DFT results

Task: estimate the r2SCAN result for a neutral Au vacancy in tetragonal Au₂Nb₅ in I4/mmm (35-atom cell).
Answer: DOS within ~0.4 eV of E_F 0.890 states/eV per atom

Task: estimate the r2SCAN result for a neutral Fe vacancy (site 4 of 5) in orthorhombic CoFe₇ in Pmmm (32-atom cell).
Answer: DOS within ~0.4 eV of E_F 0.630 states/eV per atom, spin polarisation of the electronic states near the Fermi level -57.20 %, net magnetic moment of the simulation cell (spin only) 79.38 μB and highest spin moment of any atom 2.945 μB